Calculated properties

## K$_2$HgSnSe$_4$ (100) [I$\bar{4}$2m, tetragonal], 12.0 Å thick
MS1 results
ionization potential: 5.72 eV

## Ga3Al2P5 [Imm2], (100) surface, 7.7 Å film
mBEEF results
ionization potential: 6.03 eV

## USbAsO$_6$ [Cm, monoclinic], 2D sheet, 2 monolayers
HLE16 results
remark: doubtful
ionization potential: 6.99 eV

## ordered Cd$_{0.2}$Hg$_{0.8}$S (010) [Cm, monoclinic], 8.3 Å thick
r2SCAN results
ionization potential: 5.87 eV

## Ga$_6$Te$_3$SeS$_2$ [Cm, monoclinic], 2D sheet, layer number N = 1
HLE16 results
remark: doubtful
ionization potential: 6.69 eV

## Pb$_5$CdSe$_6$ (010) [C2/m, monoclinic], 19.1 Å thick
optPBE-vdW results
ionization potential: 4.77 eV

## Cd3ZnS4 [R3m], (11-20) surface, 8.1 Å film
HSE06 results
ionization potential: 6.64 eV

## Pb3SSeTe [P21/m], (010) surface, 8.7 Å film
r2SCAN results
ionization potential: 4.96 eV

## aluminum antimonide (100) [P4$_2$/mnm, tetragonal], 18.7 Å thick
HSE06 results
ionization potential: 5.49 eV
experiment: AlSb (phase not stated): ionisation energy 5.22 eV (photothreshold)

## Sr2PtH6 [Cmce], (110) surface, 5.1 Å film
HSE06 results
ionization potential: 5.04 eV

## Sc2Te3 [R-3], (11-20) surface, 10.6 Å film
HSE06 results
ionization potential: 5.96 eV

## K4AgCl5 [I4], (100) surface, 14.3 Å film
r2SCAN results
ionization potential: 5.35 eV